- 1:2 ordered perovskite Nb₂MgBa₃O₉, (011̄2) slab, terminated by half a plane of O, with BaNbO beneath: r²SCAN directionally averaged tensile surface stress 0.7 N/m
- Mg₂B (space group R3m), (0001) slab, Mg-terminated, with Mg and 2 B beneath: r²SCAN directionally averaged tensile surface stress 1.4 N/m
- AlPS₄ (space group P4̄2c), (001) slab, terminated by 2 S, with AlP beneath: r²SCAN+rVV10 directionally averaged tensile surface stress 0.2 N/m
- Sn₄Pt (space group Ccce), (110) slab, Sn-terminated, with Sn and Pt beneath: r²SCAN directionally averaged tensile surface stress 0.3 N/m
- Pd₃Co (space group P4/mmm), (102) slab, Pd-terminated, with CoPd beneath: r²SCAN directionally averaged tensile surface stress 1.8 N/m
- VTiN₂ (space group P4/mmm), (110) slab, VTiN2-terminated, with VTiN2 beneath: r²SCAN directionally averaged tensile surface stress 4.5 N/m
- MoMgN₂ (space group P6₃/mmc), (101̄1) slab, terminated by half a plane of Mg, with Mo beneath: r²SCAN directionally averaged tensile surface stress 2.3 N/m
- cubic perovskite HgCsF₃, (100) slab, terminated by half a plane of CsF, with HgF₂ beneath: r²SCAN directionally averaged tensile surface stress -0.2 N/m